RbCrS2O8 [P-3], +1.2% shear strain between [0001] and [1-100] by r²SCAN (remark: doubtful) -> hole effective mass mh* harmonically averaged over directions 7.373 m0